DFT results

1. hydroxylated m-HfO2(-111) (2.3 terminal OH nm⁻², 2.3 bridging OH nm⁻²), reaction O-H* + Si3H8 → O-SiH2(SiH3)* + SiH4 (first ligand exchange), slab area 1.31 nm² per cell: RPBE//r2SCAN+rVV10 (remark: not checked against measurements) adsorption energy before reaction (negative if bound) 0.30 eV, reaction energy (from the separated reactants to the separated products) -0.42 eV, reaction energy (from the separated reactants to the adsorbed products, before desorption) -0.25 eV, desorption energy of the gaseous product -0.16 eV